Computed values

Task: estimate the HSE06 result for the carbon-silicon pair (C<sub>O</sub>–Si<sub>Hf</sub>) in monoclinic hafnium dioxide [P2<sub>1</sub>/c, No. 14] (on O bonded to 4 Hf at 2.20 Å on average, magnetization 0 μB per cell at charge 0 and 1 μB per cell at charge -1) (remark: it has rearranged away from the named sites; one charge is never the lowest (negative U); a lower electronic state was found; one vibration describes it poorly; such values missed their lab check).
Answer: Huang Rhys factor (charge 0, from the geometry of charge -1) 40, effective phonon energy (charge 0, along the 0/-1 configuration coordinate) 49 meV and effective phonon energy (charge -1, along the 0/-1 configuration coordinate) 35 meV

Q: What does HISS give for Ag on Si's site in α-quartz SiO2 [P3221] (net spin 1 μB at charge -2 and 0 μB at charge -3, in a metastable form at charge -3) (remark: an unsure charge correction; one vibration describes it poorly; such values missed their lab check)?
A: The Huang Rhys factor (charge -2, from the geometry of charge -3) is 78, the effective phonon energy (charge -2, along the -2/-3 configuration coordinate) is 22 meV, the Huang Rhys factor (charge -3, from the geometry of charge -2) is 41 and the effective phonon energy (charge -3, along the -2/-3 configuration coordinate) is 32 meV.

Task: estimate the HISS result for P on C's site next to interstitial C in 4H-SiC [P63mc] (on the hexagonal site of C, net spin 0 μB at charge +1 and 1 μB at charge 0) (remark: may be a broken-symmetry spin state; it has rearranged away from the named sites; one vibration describes it poorly; such values missed their lab check).
Answer: Huang Rhys factor (charge +1, from the geometry of charge 0) 33, effective phonon energy (charge +1, along the +1/0 configuration coordinate) 44 meV, Huang Rhys factor (charge 0, from the geometry of charge +1) 10, effective phonon energy (charge 0, along the +1/0 configuration coordinate) 55 meV and emission width at 0 K (hole capture at charge 0) 0.35 eV